First-principles data

Formula, Space group, Case, Functional, Remark, Surface energy [J/m2]
orthorhombic palladium monosilicide, -, "(100) surface plane, 11.1 Å film", PBEsol, -, 1.81
Na2Au, I4/mcm, "(101) surface, 4.4 Å film", SevenNet-l3i5 (machine-learned potential), -, 0.16
SnSiO4, #65, "(010) surface plane, 9.8 Å film", PET-MAD-S 1.6 (machine-learned potential), -, 1.46
CoAgAl2, #99, "(110) surface plane, 9.0 Å film", EAM (force field), -, 0.97
Ru2Si, #62, "(001) surface plane, 14.8 Å film", optB86b-vdW, doubtful: it includes the strain energy of another functional's geometry, 2.72
Na3LiS4, #187, "(11-20) surface plane, 4.3 Å film", SevenNet-l3i5 (machine-learned potential), -, 0.28
titanium monosilicide (TiSi), #65, "(010) surface plane, 10.3 Å film", PBEsol, -, 1.39
BaZnAsF, P4/nmm, "(100) surface, 8.4 Å film", LDA, doubtful: it includes the strain energy of another functional's geometry, 0.71
wakefieldite (yttrium vanadate), -, "(110) surface plane, 10.0 Å film", PBEsol+U, doubtful: it includes the strain energy of another functional's geometry, 0.85
TaNb3V2C6, C2/m, "(100) surface, 4.6 Å film", PBEsol, -, 3.38
YSc2In2N5, #12, "(110) surface plane, 9.4 Å film", r2SCAN, doubtful: it includes the strain energy of another functional's geometry, 2.11
zincblende aluminium arsenide, #216, "(110) surface plane, 6.1 Å film", LDA, doubtful: it includes the strain energy of another functional's geometry, 0.95
orthorhombic osmium diboride, #59, "(100) surface plane, 8.6 Å film", PBE, doubtful: it includes the strain energy of another functional's geometry, 2.45
MnP-type IrSi, Pnma, "(001) surface, 9.4 Å film", PBE, doubtful: it includes the strain energy of another functional's geometry, 2.41
ferroelectric sodium nitrite, -, "(010) surface plane, 13.5 Å film", BLYP, doubtful: it includes the strain energy of another functional's geometry, 0.37
Mg3HgSTe3, #156, "(11-20) surface plane, 8.9 Å film", PET-MAD-S 1.6 (machine-learned potential), -, 0.26
W3Mo2, C2/m, "(100) surface, 6.5 Å film", EAM (force field), -, 3.01
CuSnO2, #129, "(100) surface plane, 5.7 Å film", PBEsol, -, 0.55
Rb2Pd3Se4, #70, "(010) surface plane, 5.7 Å film", PET-OMat-S (machine-learned potential), -, 0.57
Li2AgCl3, #71, "(010) surface plane, 7.9 Å film", PET-OMat-S (machine-learned potential), -, 0.12
ε-copper(I) antimonide, -, "(100) surface plane, 8.6 Å film", r2SCAN, -, 0.78
B2 ScRu, Pm-3m, "(110) surface, 4.5 Å film", r2SCAN, doubtful: it includes the strain energy of another functional's geometry, 2.06
HfZrNbN3, Imm2, "(010) surface, 6.7 Å film", PET-OMAD-S (machine-learned potential), -, 1.30
SnS2, I-42d, "(110) surface, 6.5 Å film", PBE+D3, doubtful: it includes the strain energy of another functional's geometry, 0.69